{"formula": "orthorhombic Y2FeNiGe4 (010)", "sg": "Amm2", "case": "d_slab = 8.2 Å", "xc": "HSE06 hybrid DFT", "remark": "doubtful: it includes the strain energy of another functional's geometry", "surface energy σ [J/m2]": 1.35}
{"formula": "tetragonal SrCaSb", "sg": "I4/mmm", "case": "tin-on-antimony substitution, sublattice concentration 1/10", "xc": "MVS", "net μ_spin per cell [μB]": 1.002, "maximum local spin moment [μB]": 0.017}
{"formula": "trigonal PdNi3GeSi", "sg": "P3m1", "xc": "rev-vdW-DF2", "D(E) averaged from about 0.4 eV below to about 0.4 eV above E_F [states/eV per atom]": 0.508}
{"formula": "LaPt3B", "sg": "P4mm", "case": "Au substituting for Pt (9-fold site), 5.56% Au", "xc": "r2SCAN meta-GGA", "D(E) averaged from about 0.4 eV below to about 0.4 eV above E_F [states/eV per atom]": 0.274}
{"formula": "pyrite iridium dioxide", "case": "arsenic-on-oxygen substitution, sublattice concentration 1/16", "xc": "MVS", "D(E) averaged from about 0.4 eV below to about 0.4 eV above E_F [states/eV per atom]": 0.593}
{"formula": "monoclinic Ca3HfZr2N6 (100)", "sg": "C2/m", "case": "d_slab = 14.1 Å", "xc": "r2SCAN+rVV10", "surface energy σ [J/m2]": 1.27}
{"formula": "orthorhombic Ti2CrCN2", "sg": "Immm", "xc": "DFT (PBEsol)", "longitudinal acoustic velocity (polycrystalline average) [km s⁻¹]": 9.526, "aggregate shear-wave velocity V_S [km s⁻¹]": 5.689, "Debye characteristic temperature from elastic data [K]": 896.5}
{"formula": "trigonal ZrIrP", "sg": "P31m", "case": "iron-on-iridium substitution, sublattice concentration 1/9", "xc": "r2SCAN+rVV10", "D(E) averaged from about 0.4 eV below to about 0.4 eV above E_F [states/eV per atom]": 0.462, "spin polarization near the Fermi level [%]": -0.47, "net μ_spin per cell [μB]": 2.8, "maximum local spin moment [μB]": 2.234}
{"formula": "monoclinic Ca3Pd8Au", "sg": "Cm", "case": "neutral palladium monovacancy (site 1 of 4), 36-atom host supercell, chemical potentials taken from the elemental phases", "xc": "MS-PBEl", "remark": "doubtful: it includes the strain energy of another functional's geometry", "defect formation enthalpy ΔH_f [eV]": 1.33}
{"formula": "PtPd12In3", "sg": "P4/mmm", "case": "neutral Pd vacancy (site 5 of 5), 32-atom cell", "xc": "r2SCAN+D3(BJ)-ATM+SOC", "D(E) averaged from about 0.4 eV below to about 0.4 eV above E_F [states/eV per atom]": 0.832}
{"formula": "tetragonal Zn2GaPN4 (100)", "sg": "I-4", "case": "d_slab = 11.1 Å", "xc": "vdW-DF2", "remark": "doubtful: it includes the strain energy of another functional's geometry", "surface energy σ [J/m2]": 2.59}
{"formula": "K2MoO2S2", "sg": "C2/c", "case": "neutral O vacancy, 28-atom cell", "xc": "DFT (PBEsol)", "theoretical largest E_g near the Fermi energy [eV]": 0.614, "theoretical energy of the lowest unoccupied state relative to the highest occupied state [eV]": 0.614}
{"formula": "orthorhombic MgScTa", "sg": "Fmm2", "xc": "DFT (PBEsol)", "remark": "doubtful: the average over energy may be far from the value at the Fermi level itself, and can even change the other way", "D(E) averaged from about 0.4 eV below to about 0.4 eV above E_F [states/eV per atom]": 0.692}
{"formula": "monoclinic NdSc3O8", "sg": "Cm", "xc": "DFT (PBEsol)", "formation energy [eV atom⁻¹]": -2.94}
{"formula": "hexagonal Sr3IrN3 (0001)", "sg": "P63/m", "case": "d_slab = 10.5 Å", "xc": "SG4", "D(E) averaged from about 0.2 eV below to about 0.2 eV above E_F [states/eV per atom]": 0.819}
{"formula": "monoclinic Nb2O2F3 (001)", "sg": "C2/c", "case": "d_slab = 10.7 Å", "xc": "r2SCAN meta-GGA", "valence band maximum below the vacuum level [eV]": 4.24}
{"formula": "trigonal Pt12HfIn7", "sg": "P3m1", "case": "distant pair", "xc": "optB88-vdW", "D(E) averaged from about 0.4 eV below to about 0.4 eV above E_F [states/eV per atom]": 0.263}
{"formula": "Ca2ZnSi", "sg": "Fm-3m", "xc": "optB88-vdW", "D(E) averaged from about 0.4 eV below to about 0.4 eV above E_F [states/eV per atom]": 0.301}
{"formula": "hP12-tungsten diboride", "case": "iron-on-tungsten substitution, sublattice concentration 1/16", "xc": "r2SCAN+rVV10", "D(E) averaged from about 0.4 eV below to about 0.4 eV above E_F [states/eV per atom]": 0.260, "spin polarization near the Fermi level [%]": -4.01, "net μ_spin per cell [μB]": 2.417, "maximum local spin moment [μB]": 2.480}
{"formula": "monoclinic TiIrZn2", "sg": "P21/m", "xc": "r2SCAN meta-GGA", "minimum interatomic distance [Å]": 2.495}
{"formula": "monoclinic sodium hydroxide", "case": "magnesium-on-sodium substitution, sublattice concentration 1/8", "xc": "WC", "remark": "doubtful: it includes the strain energy of another functional's geometry", "substitution energy [eV]": -0.54}
{"formula": "orthorhombic La4PtSeS2", "sg": "Imma", "xc": "rMS-RPBEl", "remark": "doubtful: it includes the strain energy of another functional's geometry", "formation energy [eV atom⁻¹]": -1.79}
{"formula": "orthorhombic Mg3MnN3", "sg": "Cmcm", "case": "neutral manganese monovacancy, simulation box of 28 atoms", "xc": "HSE06 hybrid DFT", "remark": "doubtful", "theoretical largest E_g near the Fermi energy [eV]": 1.521}
{"formula": "orthorhombic Ag2Cu3NiSn2", "sg": "Pmm2", "case": "neutral nickel-on-copper antisite (next to 4 Ag, 4 Cu and 4 Sn), simulation box of 32 atoms", "xc": "HSE06 hybrid DFT", "D(E) averaged from about 0.4 eV below to about 0.4 eV above E_F [states/eV per atom]": 0.284}